Simulation summary

| Crystal | Symmetry | Functional | Result |
|---|---|---|---|
| GaSr₄Zn | P4/mmm, No. 123 | r2SCAN+rVV10 | states at the Fermi level 0.61 per eV per atom |
| AgMgZn | Immm, No. 71 | DFT-r2SCAN | permittivity at 633 nm (ε1) -15; permittivity at 633 nm (ε2) 14 |
| Mg4Mo3O12 | Pnma | r2SCAN+U shifted to the HSE06 gap | calculated onset above band gap 0.11 eV; onset of direct absorption at 10 per μm 4.35 eV; direct absorption at 589 nm 4.2 per μm; efficiency of an ideal solar cell 0.5 μm thick by direct absorption 15.4 % |
| SrGa3(BO3)4 | R32 | DFT-r2SCAN | field gradient Vzz (Sr) -3.51 ×10²¹ V/m²; field gradient's asymmetry (Sr) 0.00; quadrupole coupling size (Sr) 25.9 MHz; highest NQR line (Sr) 4.31 MHz; field gradient Vzz (Ga) 3.35 ×10²¹ V/m²; field gradient's asymmetry (Ga) 0.18 |